DFT results

At the r2SCAN on HSE06 geometries level, a boron substitutional next to a sulfur substitutional in silicon (charge 0, spin 1/2, about C3v symmetry, nucleus: Si with 1 S at 2.33 Å and 3 Si at 2.34 to 2.37 Å, 4.37 Å from the atom with the most spin, mean of 3 alike) (remark: probably depends on the cell's size; the isotropic part lacks core polarization) shows an isotropic HFCC of ²⁹Si of -8.27 MHz and an anisotropic part b of the silicon-29 hyperfine interaction (where A∥ = a + 2b) of -4.42 MHz.